Calculated properties

| compound | space group | system | functional | remark | volume per atom [Å³ per atom] |
|---|---|---|---|---|---|
| PdV5 | Cmmm | at 1.5 GPa | MEAM (force field) | doubtful: it relaxed to a cell whose proportions differ from the given one's by over 8% | 14.0 |